DFT results

cubic BAs [F-43m], Ru on B's site, charge +1, no free-carrier scattering
functional: HSE06 (partly with r2SCAN force constants) + T-matrix and Boltzmann transport
remark: the same calculation in r2SCAN missed its lab check on dopants that give free carriers; from a small supercell, whose images affect the defect strongly
defect density required to reduce the lattice thermal conductivity by 10% at 300 K: 4.9e+17 per cm³
defect density required to reduce the lattice thermal conductivity by 50% at 300 K: 5.4e+18 per cm³

4H-silicon carbide, O(C) defect, 4H structure, h site of the C sublattice, defect charge +2, scattering by free carriers omitted, mean over directions
functional: HSE06 (partly with r2SCAN force constants) + T-matrix and Boltzmann transport
remark: the same calculation in r2SCAN missed its lab check on dopants that give free carriers; the defect's scattering is probably a little low
defect density required to reduce the lattice thermal conductivity by 10% at 300 K: 6.5e+18 per cm³
defect density required to reduce the lattice thermal conductivity by 50% at 300 K: 1.4e+20 per cm³

α-Al2O3 [R-3c], Mo on Al's site, charge +3, no free-carrier scattering, averaged over directions
functional: HSE06 (partly with r2SCAN force constants) + T-matrix and Boltzmann transport
remark: the same calculation in r2SCAN missed its lab check on dopants that give free carriers; the defect's scattering is probably a little low; may not be converged in the phonon mesh
defect density required to reduce the lattice thermal conductivity by 10% at 300 K: 1.7e+19 per cm³
defect density required to reduce the lattice thermal conductivity by 50% at 300 K: 2.7e+20 per cm³